Simulation summary

compound, symmetry, system, theory, volume [Å³ per atom]
WPO₄F, C2/c, under biaxial strain of +1% in the (001) plane, r2SCAN, 13